According to ωB97X-D3(BJ), the gas-phase addition reaction of MoO2I2 with CH3OH giving MoO(CH3O)(OH)I2 has an activation entropy at 298 K and 1 bar (from separated reactants, singlet path) of -164.3 J/(mol K) and a zero-point contribution to the activation enthalpy (from separated reactants, singlet path) of -5.9 kJ/mol.
At the ωB97X-D3(BJ) level, the reaction of Zn(CH3)2 with HI to form Zn(CH3)I and CH4 in the gas phase shows an activation entropy at 298 K and 1 bar (from separated reactants, singlet path) of -127.3 J/(mol K) and a zero-point contribution to the activation enthalpy (from separated reactants, singlet path) of 0.8 kJ/mol.